Computed values

## rock-salt SnAs (Fm-3m)
PBE results
volume: 24.4 Å³/atom

## monoclinic SnHfS4 (P2/m)
LDA results
remark: doubtful: it includes the strain energy of another functional's geometry
energy of formation: -1.04 eV/atom

## trigonal Al2GaInP4 (P3m1)
r2SCAN results
remark: without LO-TO splitting
top optical phonon: 450 cm-1

## trigonal Sn6O (P-31c)
PBEsol results
density: 7.501 g/cm³
mean distance to the nearest neighbour: 2.482 Å
lattice constant a: 5.879 Å
lattice constant c: 10.77 Å
mean distance from the Sn site to its first shell of neighbours: 2.482 Å